Calculated properties

Hg₄AgPd₄ [I4/mmm]
functional: MACE-MPA-0 (machine-learned potential)
mean atomic volume: 18 Å³/atom